Task: estimate the DFT-PBEsol result for monoclinic Ba3Zn2Sn4 in #12.
Answer: cell parameter a 12.85 Å, length of lattice vector b 4.686 Å, c 9.484 Å, crystal density 5.960 g cm⁻³, mean nearest-neighbour (NN) spacing 2.929 Å and conventional unit-cell parameter β 96.91 degrees